Simulation summary

HSE06 gives WCoPt in Imm2 (-1% uniaxial strain along [010]) a cell volume per atom of 13.5 A^3/atom.
BLYP+D3(BJ) predicts that zinc-blende ZnS in #216 (shear strain of +6.75% between the [110] and [001] directions) has a calculated Eg (direct) of 1.905 eV. Experiment gives unstrained ZnS (zincblende, F-43m) a band gap of 3.8 eV (direct).